Crystal, Space group, Case, Theory, Result
tetragonal PtCu₂Zn, P4/mmm, -, r2SCAN+rVV10, bulk modulus K 189 GPa
rhombohedral barium aluminum tantalate (Ba₂AlTaO₆), R3̄m, -, DFT-HSE06, calculated E_g (direct) 5.09 eV; calculated SOC-corrected band gap 5.06 eV; D_calc 7.19 g/cm³; energy relative to competing phases 50 meV atom⁻¹
tetragonal Hf₁₈Si₁₉, P4̄m2, -, DFT (LDA), bulk modulus K 165 GPa
cubic ordered Cs₀.₂₅Rb₀.₇₅SnI₃, Im3̄, -, r2SCAN+rVV10, D_calc 4.39 g/cm³; cohesive energy 2.74 eV per atom
orthorhombic LiSrSb, Pnma, -, DFT-r2SCAN, D_calc 4.35 g/cm³; energy relative to competing phases -79 meV atom⁻¹; cohesive energy 3.11 eV per atom
tetragonal KAg₂VS₄, I4̄2m, -, DFT-r2SCAN, shear modulus G 11 GPa; elastic modulus 30 GPa
triclinic K₂SeS₄, P1̄, -, HSE06+D3, ΔH_f -0.70 eV per atom
rhombohedral Cu₄Hf₃O₈, R3̄m, -, DFT-r2SCAN, bulk modulus K 130 GPa
NiPt2Ag2, R-3m, -, r2SCAN+rVV10, ΔH_f -0.06 eV per atom
CuGa, P63/mmc, -, r2SCAN+rVV10, net magnetic moment μ 0.00 μB per atom
Mg4Ag11Be, Amm2, -, DFT-r2SCAN, shear modulus G 29 GPa; elastic modulus 79 GPa
Ti6Fe7Al16, Fm-3m, (110) surface, DFT-r2SCAN, surface energy 1.85 J/m^2